Calculated properties

crystal; space group; functional; enthalpy of formation [eV atom⁻¹]
ordered W₀.₅Mo₁.₅N₃; P6₃/mcm, No. 193; r²SCAN; -0.57